DFT results

Within r2SCAN+U, the rubidium cobalt manganese chloride Rb2CoMnCl6 (R-3m) is found to have a me* of 25.00 m0.